InAl3P4 (Pm), neutral In-on-P antisite (site 1 of 4), 32-atom cell | r²SCAN | average outward displacement of the defect's nearest neighbors: 0.230 Å | maximum host-atom displacement: 0.300 Å
Mo₄WTaP₆ (P1), neutral molybdenum vacancy (site 2 of 4), 36-atom cell | PBEsol | density of states N(E) averaged over approximately EF ± 0.4 eV: 0.382 states/eV per atom